Simulation summary

RuAl (space group Pm3̄m, No. 221), compressed along the [110] axis, cell otherwise free to relax | r²SCAN (remark: run without spin, though a magnetic state lies lower at the highest stress) | Ru–Ru bond length (most elongated bond, 10% compressive strain) 3.143 Å
Ru (space group P63/mmc), under a constant hydrostatic tension of 2 GPa, in tension along [0001], other stresses relaxed, stress and strain counted from the hydrostatic state | r²SCAN | bond length d of the most stretched Ru–Ru pair at a tensile strain of 0% 2.646 Å | bond length d of the most stretched Ru–Ru pair at a tensile strain of 1% 2.661 Å | bond length d of the most stretched Ru–Ru pair at a tensile strain of 2.5% 2.684 Å | bond length d of the most stretched Ru–Ru pair at a tensile strain of 5% 2.724 Å